Within r2SCAN meta-GGA, beryllium [#164] is found to have a formation energy from the elements of 0.05 eV/atom. Within r2SCAN+rVV10, Al₂TlAsSe₆ [#1] is found to have a formation energy from the elements of -0.59 eV/atom. chalcostibite-type copper antimony diselenide was studied in HSE06+D3, where its formation energy from the elements equals -0.26 eV/atom. Experiment gives it a formation enthalpy of -98.5 kJ/mol (298 K, EMF). Within r2SCAN meta-GGA, NbKB₂O₆ [#31] is found to have a formation energy from the elements of -2.69 eV/atom. Al₃K₄F₁₃ [#12] (without spin polarization) was studied in r2SCAN+rVV10, where its formation energy from the elements equals -3.62 eV/atom. Within r2SCAN meta-GGA, Ag₃InC₆N₆ [#162] is found to have a formation energy from the elements of 0.37 eV/atom. Within r2SCAN meta-GGA, Zr₅Cu₃Te₁₂ [#10] is found to have a formation energy from the elements of -0.82 eV/atom. Within r2SCAN meta-GGA, ScYS [#129] is found to have a formation energy from the elements of -1.50 eV/atom.